1. Ru(0001) (clean surface), reaction [C4H7O]* + Hf(MeCp)2Me(OMe) → Me* + [C4H7O]Hf(MeCp)2(OMe)* (Hf(MeCp)2Me(OMe) = methoxo(methyl)bis(methylcyclopentadienyl)hafnium) at a full inhibitor layer of butanal (bound by butanal → C4H7O* + ½ H2; 3.8 per nm²), 1.57 nm² cell: r2SCAN+rVV10 (remark: not checked against measurements; an unconfirmed saddle) TS energy relative to separated reactants 0.72 eV, activation energy E_a referenced to the adsorbed state 1.56 eV
2. amorphous SiO2 with 4.1 OH/nm², reaction O-H* + Mo(NtBu)2(NMe2)2 → O-Mo(NtBu)2(NMe2)* + HNMe2 (Mo(NtBu)2(NMe2)2 = bis(tert-butylimido)bis(dimethylamido)molybdenum) at a full inhibitor layer of trimethoxy(propyl)silane (bound by Si(nPr)(OMe)3 + H* → SiC5H13O2* + CH4O; 2.8 per nm²), less one molecule per cell,, 1.45 nm² cell: r2SCAN+rVV10 (remark: not checked against measurements; one patch of a glass that a learned potential made; the slab has a lower form) TS energy relative to separated reactants -0.22 eV, activation energy E_a referenced to the adsorbed state 0.76 eV, final-state energy with products adsorbed, relative to reactants at infinite separation -0.90 eV, reaction energy from the separated reactants to the separated products 0.19 eV
3. amorphous Si3N4 with 4.3 NH2 and 4.3 NH per 100 Å² of surface, reaction [C2H3O2]* + Mo(NtBu)2(NMe2)2 → NMe2* + [C2H3O2]Mo(NtBu)2(NMe2) (Mo(NtBu)2(NMe2)2 = bis(tert-butylimido)bis(dimethylamido)molybdenum) at a full inhibitor layer of acetic acid (bound by AcOH + NH2* → C2H3O2* + NH3; 4.3 per nm²), 1.16 nm² cell: HSE06-D3(BJ)//r2SCAN+rVV10 (remark: not checked against measurements; an unconfirmed saddle; its edge-sharing tetrahedra may be unusually reactive; one patch of a glass that a learned potential made; other bonds change too; the slab has a lower form) TS energy relative to separated reactants 1.60 eV